First-principles data

compound	space group	system	theory	remark	result
reaction NH3* + O* → NH2* + OH* on the Rh(211) surface	-	-	harmonic transition-state theory on optB88-vdW//rev-vdW-DF2	the same calculation in rev-vdW-DF2 missed its lab check on barriers; a lower minimum lies just before the saddle	log10 of the forward reaction rate per site in s⁻¹ at unit coverages and 200 °C 4.9; log10 of the forward reaction rate per site in s⁻¹ at unit coverages and 300 °C 6.1; log10 of the forward reaction rate per site in s⁻¹ at unit coverages and 400 °C 7.0
Si solute at the fcc Ir Σ3 (112)[1-10] STGB	-	sitting substitutionally on Ir positions, solute excess counted as 5.52 solute atoms per nm²	PBEsol + spin-orbit coupling + Landauer transport	the same calculation in r2SCAN missed its lab check on pure metals' clean boundaries; may not be converged	segregation-induced change in GB specific resistance 0.184 fΩ m²; RA product 0.785 fΩ m²; average electron reflection coefficient 59.9 %; Landauer conductance per unit cross-sectional area 0.7629 ×10¹⁵ S/m²
methylated amorphous SiO2 (a model of SiOCH), with 2.8 Si-CH3 and 1.4 OH per nm²	-	phenol adsorbed, 1.45 nm² cell	transition-state theory on r2SCAN+rVV10	not checked against measurements; one patch of a glass that a learned potential made; the slab may have a lower form	Arrhenius E_des for intact molecular desorption at 250 °C 0.73 eV; log10 of the attempt frequency for molecular desorption in s⁻¹ at 250 °C 17.5; common logarithm of k_des in s⁻¹ for the molecularly adsorbed species leaving intact at 150 °C 8.8; common logarithm of k_des in s⁻¹ for the molecularly adsorbed species leaving intact at 250 °C 10.5; common logarithm of k_des in s⁻¹ for the molecularly adsorbed species leaving intact at 350 °C 11.6; common logarithm of k_des in s⁻¹ for the molecularly adsorbed species leaving intact at 450 °C 12.4
Al2O3-covered Al0.25Ga0.75N(0001)	-	model's 15 Al atoms bonded to four N in the Al0.25Ga0.75N in a stack	PBEsol on HSE06 geometries	atoms' shifts narrowly missed their lab check; one small model of the interface; the glass has partly ordered; the frozen core made Al's shifts 12% off in test molecules	average initial-state Al 2p core-level shift relative to the mean binding energy inside the Al0.25Ga0.75N 0.00 eV; minimum aluminum 2p binding energy shift excluding final-state effects, measured from the average line inside the Al0.25Ga0.75N -0.08 eV; maximum initial-state Al 2p binding energy shift relative to the average line inside the Al0.25Ga0.75N 0.19 eV
AlN (wurtzite), Li content 4.17% and Hf content 8.33% of cation sites	-	0 GPa, Al42Hf4Li2N48 quasirandom supercell, single configuration	r2SCAN+rVV10	-	c-axis longitudinal speed of sound under open-circuit conditions 9.23 km s⁻¹
diamond cubic Si	Fd-3m	Se on Si's site next to interstitial O, charge +2, Cs symmetry, atom: the defect's O, with 2 Si as neighbours	r²SCAN	-	single-atom spring constant k_max along the stiffest direction with all other atoms clamped 59.7 eV/Å²; on-site IFC (intermediate axis, other atoms fixed) 3.77 eV/Å²; smallest eigenvalue of the on-site force-constant matrix with all other atoms held fixed 1.35 eV/Å²
gas-phase reaction GeF4 + NH3 → GeF3(NH2) + HF	-	-	transition-state theory on ωB97M-V//PBE0-D3(BJ)	not checked against measurements; the barrier from the reactants' complex may be much higher	log10 of the pseudo-first-order rate coefficient (s⁻¹) at 200 °C under 100 Pa of the co-reactant -1.3; log10 of the pseudo-first-order rate coefficient (s⁻¹) at 300 °C under 100 Pa of the co-reactant -0.5; log10 of the pseudo-first-order rate coefficient (s⁻¹) at 400 °C under 100 Pa of the co-reactant 0.0
clean Cu(111) surface	-	reaction Si2Cl6 → Si2Cl5* + Cl*, in-plane cell area 0.88 nm²	RPBE//r2SCAN+rVV10	r2SCAN+rVV10 missed its lab check on barriers	ΔETS (vs. separated reactants) 1.98 eV
elementary step Al(N(CH3)2)Cl2* → N(CH3)2* + AlCl2* on Al3Ti(110) with Al termination	-	-	harmonic transition-state theory on optB88-vdW//rev-vdW-DF2	the same calculation in rev-vdW-DF2 missed its lab check on barriers	200 °C forward rate constant, log10(k/s⁻¹) 3.9; 300 °C forward rate constant, log10(k/s⁻¹) 5.6; 400 °C forward rate constant, log10(k/s⁻¹) 6.8; common logarithm of the rate constant of the back reaction in s⁻¹ per site, at 300 °C and unit coverages 8.0; log10 of the reaction probability per incident gas molecule at 300 °C 0.0
clean Co(0001) surface	-	Cl atom (bonded to Hf, and to 2 Co of the surface; one of 2 alike) of intact adsorbed HfCl4, surface coverage 1.19 nm⁻²	r2SCAN on r2SCAN+rVV10 geometries	-	initial-state Bader charge of Cl (no core hole) -0.63 e; Bader atomic charge q(Cl) in the core-hole final state, hole charge counted -0.05 e; adsorbate Bader electron gain in the core-hole state (overstates charge transfer) 0.58; initial-state ΔBE(Cl 2p3/2) range across like atoms (max − min) 0.14 eV
gas-phase reaction Sc(SiH3)Cl2 → ScCl2 + SiH3	-	-	a collision-limit estimate on ωB97M-V//PBE0-D3(BJ)	not checked against measurements	upper-limit estimate of log10(k∞ / s⁻¹) at T = 200 °C -7.7; upper-limit estimate of log10(k∞ / s⁻¹) at T = 300 °C -3.3; upper-limit estimate of log10(k∞ / s⁻¹) at T = 400 °C -0.3
polar o-ZrO2 with 3.12% of the cations replaced by Be and 1.56% of the O sites left vacant as compensation	-	at zero stress, single quasirandom Zr31BeO63 supercell without domain walls, tensor axes: 1 long axis, 3 along P (P = 0 in fluorite)	HSE06	not checked against measurements	d33,f (clamped film, along c) -7.53 pm/V
amorphous HfO2 with 6.7 OH per nm², carrying the product of Ru(tmm)(CO)3 → Ru(tmm)(CO)2* + CO	-	H2 adsorbed, in-plane cell area 1.19 nm²	HSE06-D3(BJ)//r2SCAN+rVV10	not checked against measurements; one patch of a glass that a learned potential made	adsorption energy of the intact molecule, negative when bound -0.16 eV
gas-phase dissociation SnCl2(NEtMe) → SnCl(NEtMe) + Cl	-	-	B2GP-PLYP-D3(BJ)//ωB97X-D3(BJ)	not checked against measurements	bond dissociation energy (BDE) at 0 K 2.13 eV
gaseous ZrCp(NH2)⁺	-	doublet, cation of: amido(cyclopentadienyl)zirconium	ωB97X-D3(BJ)	-	Hirshfeld atomic charge of Zr 0.91 e; cyclopentadienyl Hirshfeld charge q(Cp) 0.19 e; net charge on the amido ligand from Hirshfeld population analysis -0.11 e; unpaired spin population on zirconium from Hirshfeld analysis 0.87; Hirshfeld spin density on the cyclopentadienyl ligand 0.12; spin population of the amido fragment from Hirshfeld analysis 0.01
interstitial H in amorphous In-Ga-Zn oxide (In:Ga:Zn = 5:1:3)	-	mean over sites	HSE06	a learned potential made the glass; not checked against measurements; in r2SCAN it would probably ionise first at some sites; a larger cell would probably lower r2SCAN's barrier at some sites	lowest single-jump barrier, M–H → M′–H, charge -1 0.78 eV